Computed values

compound & symmetry & method & result \\
\hline
Nb₆C₅H & C2/m & DFT-r2SCAN & ω_log (r2SCAN) 32.0 meV; London magnetic penetration depth of the defect-free crystal from r2SCAN 63 nm; ξ_0 (clean limit, r2SCAN) 34 nm; Fermi-surface variation of the superconducting energy gap Δ calculated with r2SCAN 38 %; twice the first moment of the Eliashberg function α²F(ω) in r2SCAN 1496 meV²; μ₀H_c(0 K) 118 mT \\
Ho₄Sb₃ & I4/mmm & DFT-r2SCAN & ω_log (r2SCAN) 10.0 meV; London magnetic penetration depth of the defect-free crystal from r2SCAN 95 nm; ξ_0 (clean limit, r2SCAN) 1619 nm; twice the first moment of the Eliashberg function α²F(ω) in r2SCAN 54 meV² \\
NdSi₂Zn₂ & I4/mmm & DFT-r2SCAN & ω_log (r2SCAN) 14.6 meV; London magnetic penetration depth of the defect-free crystal from r2SCAN 43 nm; ξ_0 (clean limit, r2SCAN) 807 nm; Fermi-surface variation of the superconducting energy gap Δ calculated with r2SCAN 39 %; twice the first moment of the Eliashberg function α²F(ω) in r2SCAN 217 meV² \\
Nb₇Zr & Im3̄m & DFT-r2SCAN & ω_log (r2SCAN) 10.8 meV; London magnetic penetration depth of the defect-free crystal from r2SCAN 41 nm; ξ_0 (clean limit, r2SCAN) 11 nm; Fermi-surface variation of the superconducting energy gap Δ calculated with r2SCAN 15 %; twice the first moment of the Eliashberg function α²F(ω) in r2SCAN 361 meV² \\